DFT results

Crystal; Symmetry; Case; Method; Result
Ga₄O₇Sn; No. 31; -; r²SCAN (on a learned potential's structures, which DFT didn't relax again where its forces were small, with any size correction from that potential's own relaxations); migration energy for vacancy-mediated O diffusion along the most favorable pathway 1.04 eV
Gd5Ni2Bi; I4/mcm; (001) surface; r2SCAN; surface formation energy 0.74 J/m^2